DD-PBE0 on HSE06 geometries run on monoclinic hafnium oxide (P21/c), lutetium-on-hafnium substitution complexed with a tantalum-on-hafnium substitution, charge -1, spin 1/2, about C1 symmetry, nucleus: Hf with 7 O at 2.06 to 2.25 Å, 3.43 Å from the atom with the most spin (remark: hardly checked against measurements for such a metal; the isotropic part lacks core polarization) finished: Hf-177 isotropic HFCC = 11.4 MHz, ¹⁷⁷Hf dipolar HFC A_dip (A∥ = A_iso + 2A_dip) = 0.30 MHz